First-principles data

[HISS] ordered Mg0.6Hg0.4Se(100) slab (space group I-4m2, tetragonal), 6.4 Å film: electron affinity (EA) = 3.84 eV